compound & space group & method & remark & result \\
\hline
Co2NiTi & P4/mmm & LDA & - & electronic DOS in a window of about ±0.2 eV centered on the Fermi energy 1.194 states/eV per atom; average v_F 2.143 10⁵ m/s; spin polarization P close to the Fermi level -18.40 %; largest local magnetic moment (spin contribution) 0.581 μB \\
ScGa3Al3Sb7 & R3m & r²SCAN & - & E_f -0.28 eV/atom \\
BaSrAg2BiSb & Imm2 & optPBE-vdW & doubtful: it includes the strain energy of another functional's geometry & E_f -0.73 eV/atom \\
antiperovskite AlLu3C & - & SCAN & - & electronic DOS in a window of about ±0.2 eV centered on the Fermi energy 0.138 states/eV per atom \\